{"compound": "4H-carborundum", "system": "N–O complex (NC–OC), at two h-type C lattice sites, spin moment 1 μB in the +2 charge state and 0 μB in the +1 charge state, the +1 state being metastable rather than the lowest-energy form", "method": "DD-r2SCAN", "remark": "the pair isn't bound at some charges; such values missed their lab check", "vertical emission energy if radiative (electron capture at charge +2) [eV]": 0.85, "vertical photoionization energy (electron release from charge +1) [eV]": 2.67, "vertical emission energy if radiative (hole capture at charge +1) [eV]": 0.84, "vertical photoionization energy (hole release from charge +2) [eV]": 2.65}